First-principles data

With TASK, we obtain for the (11-20) surface of CaAl2Si2-type BaMg2As2 [No. 164] (t_film = 13.4 Å) a calculated E_g^dir of 2.588 eV. Calculations on the (010) surface of Tl2PdClBr3 [Amm2] (20.2 Å film) with DFT-HSE06 yield an average nearest-neighbor distance ⟨d_NN⟩ of 2.651 Å, a slab thickness d between the centres of the outermost atoms of 20.55 Å and a minimum nearest-neighbour distance of 2.315 Å. With DFT-r2SCAN, we obtain for a neutral interstitial C atom in WPtAl [No. 119] (supercell size: 24 atoms) a maximum change in position of a host atom of 0.199 Å. Calculations on a Zn substitutional on Al in Pt3Al [No. 127] (12.5% Zn doping) with DFT-r2SCAN (remark: doubtful: the k-mesh, or the interpolation on it, may be too coarse) yield a density of electronic states g(E) within roughly 0.4 eV on either side of the Fermi level of 0.537 states/eV per atom. Calculations on a Hf substitutional on Y (site 2 of 2) in h-yttrium indium oxide (sublattice concentration 1/6) with DFT-PBEsol yield an energy of substitution of 0.8 eV. With DFT-HSE06, we obtain for Rh8Pd [No. 139] a density of electronic states g(E) within roughly 0.2 eV on either side of the Fermi level of 1.018 states/eV per atom. With DFT-r2SCAN, we obtain for Br substituting for Te in La3Te2S [P-3m1] (1 in 8) a cell length a of 4.366 Å, a c-axis lattice parameter of 11.19 Å, an average distance from the dopant site to its 6 nearest neighbors of 3.234 Å and a volume change per atom of -1.168 %. With DFT-r2SCAN, we obtain for a neutral vacant O site (site 10 of 14) in alpha-yttrium disilicate [No. 2] (supercell size: 44 atoms) a calculated largest E_g near the Fermi energy of 4.018 eV and a calculated HOMO-LUMO gap of 4.018 eV. With DFT-PBEsol, we obtain for substitutional Ta in alpha-iron (sublattice concentration 1/32) a density of electronic states g(E) within roughly 0.4 eV on either side of the Fermi level of 0.872 states/eV per atom, a spin polarization near the Fermi level of 29.77 %, a M_tot per cell of 66.63 μB and a largest on-site spin moment of 2.379 μB. With DFT-r2SCAN, we obtain for CoNiAgAl3 [I4/mmm] a formation enthalpy of -0.4 eV per atom. Calculations on a Co substitutional on As in famatinite-type Cu3AsSe4 (sublattice concentration 1/4) with HSEsol yield a M_tot per cell of 2.765 μB and a largest on-site spin moment of 2.341 μB. With DFT-PBEsol, we obtain for Mg6Sn5Bi [No. 71] (remark: without LO-TO splitting) a highest optical phonon frequency at Γ of 191 1/cm. With HSE12, we obtain for SnGe4Se2Te3 [No. 160] an effective mass of electrons of 0.21 m_0. Calculations on the (110) surface of Zr2InAl [Pmmm] (7.5 Å film) with DFT-r2SCAN yield a γ_surf of 1.5 J m-2. Calculations on KAlS2 [No. 15] with SCAN yield a calculated band gap E_g of 4.0 eV. With DFT-r2SCAN, we obtain for a neutral Al antisite on the Ge site in Y3PtAl3Ge2 [No. 189] (relative to the pure elements, supercell of 27 atoms) a formation energy of 0.7 eV. With DFT-r2SCAN, we obtain for the (11-20) surface of Sn2GeSe3 [No. 156] (t_film = 4.1 Å) a γ_surf of 0.2 J m-2. With DFT-r2SCAN, we obtain for the (11-20) surface of SrCaAu2Sn2 [No. 164] (t_film = 9.6 Å) an electron work function of 3.9 eV. Calculations on Pb substituting for Al in WAlO4 [C2/m] (1 in 6) with DFT-PBEsol yield a calculated HOMO-LUMO gap of 0.056 eV. Calculations on In substituting for Cd in MgCdI4 [R-3m] (1 in 4) with HSE06+D3(BJ) (remark: doubtful: the k-mesh, or the interpolation on it, may be too coarse) yield a M_tot per cell of 0.500 μB and a largest on-site spin moment of 0.185 μB. Calculations on the (10-10) surface of MgHfSn2 [No. 166] (t_film = 5.7 Å) with HISS yield a calculated band gap E_g of 0.0 eV. With DFT-PBEsol, we obtain for the (11-20) surface of PtSbSe [No. 156] (t_film = 3.9 Å) (remark: doubtful) a density of electronic states g(E) within roughly 0.2 eV on either side of the Fermi level of 0.623 states/eV per atom. With DFT (LDA), we obtain for a P substitutional on As in a sheet of GeAsSe (sublattice concentration 1/12) an EA of 4.3 eV. Calculations on Zr5Si3 [No. 69] with DFT (LDA) yield a density of electronic states g(E) within roughly 0.4 eV on either side of the Fermi level of 0.963 states/eV per atom.